## Mg3VO4 in P2/c, -3.6% biaxial (100) strain at constant perpendicular cell length
PET-OMat-S (machine-learned potential) results
total energy per atom referenced to zero strain: 32.84 meV atom⁻¹
mean in-plane stress (negative in compression): -15.68 GPa

## Na2LiRhH6 in P-3m1, +0.8% biaxial strain in the (0001) plane
GGA-PBEsol results
theoretical band-gap energy: 2.82 eV

## HfTaSnSe6 in P3m1
DFT-LDA results
volume: 22.7 A^3/atom

## ordered Ba0.5Sr0.5 in Pm-3m
BLYP results
volume: 56.1 A^3/atom